Simulation summary

HSE06-D3(BJ)//r2SCAN+rVV10 gives the etch step (*Ge)(*GeH)GeBr2 → the surface without it + GeBr2(g) (GeBr2 leaving; once the site has reacted with 1 HBr) on (110) surface of germanium with every outermost atom terminated by a single hydrogen atom (periodic slab with a lateral area of 1.36 nm²) (remark: r2SCAN+rVV10 missed its lab check on barriers) an activation energy barrier of 1.15 eV, a reverse barrier from the adsorbed products of 0.94 eV and an overall activation energy (maximum energy rise from any state to any later state, desorption included) of 1.15 eV.

rev-vdW-DF2 on r2SCAN+rVV10 geometries predicts that the reaction Si-O + HCl → Si-Cl + H-O of one molecule with one Si-O bond in bond-switch-generated a-SiO2 of normal density (at the bond site of the lowest-energy saddle point identified) (remark: barely checked against measurements; the glass is a bond-switching model; probably about 0.2 eV too low, to judge by coupled cluster on molecules; the attacked bond doesn't fully break) has an activation energy relative to the molecule's lowest-energy state next to the bond of 0.53 eV.

r2SCAN+rVV10 predicts that the reaction Si(SiH3)4(g) → Si(SiH3)3* + SiH3* (dissociative adsorption; Si(SiH3)3 goes to the Si adatom and SiH3 to the Si rest atom) at an adatom and the nearest rest atom (bare Si and bare Si) on clean Si(111)-2×2 with adatoms (1.54 nm² cell) (remark: this method missed its lab check on barriers) has an activation energy with respect to the adsorbed reactant of 0.19 eV, a transition-state energy relative to the separated reactants of -0.39 eV, a reverse barrier of 2.04 eV and an overall energy barrier (largest rise from any state to a later one) of 0.19 eV.